According to PBEsol, Ba3As2P in P-62m, hexagonal has a calculated smallest direct gap of 0.388 eV.

At the SCAN level, KLiCu2Br4 in I222 shows an average volume per atom of 27.2 A^3/atom.

According to N12, BeZnSi2Bi4 in I-4, tetragonal (remark: without LO-TO splitting) has an ω_max(Γ) of 408 cm-1.

According to r2SCAN, Cu2TlAlS4 in I-42m has an average volume per atom of 20.2 A^3/atom.